Calculated properties

Within hybrid DFT (HSE06), Y on Hf's site next to interstitial H in HfO2 (Pca21) (charge +1, spin 1/2, about C1 symmetry, nucleus: O with 3 Hf at 2.08 to 2.18 Å and 1 Y at 3.06 Å, 2.72 Å from the atom with the most spin) (remark: the electron may be partly the host's own) is found to have a smallest-magnitude principal value of the ¹⁷O hyperfine tensor of 0.41 MHz, a ¹⁷O principal hyperfine coupling constant (middle by magnitude) of 0.70 MHz, a ¹⁷O A-tensor eigenvalue of largest magnitude of -24.5 MHz and an A_iso^core(¹⁷O) of 7.00 MHz.
Within hybrid DFT (HSE06), C on O's site next to Y on Al's site in alpha-Al2O3 (R-3c) (charge -1, spin 1/2, about C1 symmetry, nucleus: O with 4 Al at 1.85 to 2.04 Å, 2.66 Å from the atom with the most spin) is found to have a smallest-magnitude principal value of the ¹⁷O hyperfine tensor of -14.8 MHz, a ¹⁷O principal hyperfine coupling constant (middle by magnitude) of -14.9 MHz, a ¹⁷O A-tensor eigenvalue of largest magnitude of -32.5 MHz and an A_iso^core(¹⁷O) of 4.39 MHz.